DFT results

Compound	Symmetry	Theory	Remark	Highest Γ-point phonon frequency [cm^-1]
WMoRh2	P4/mmm	DFT (PBEsol)	without LO-TO splitting	223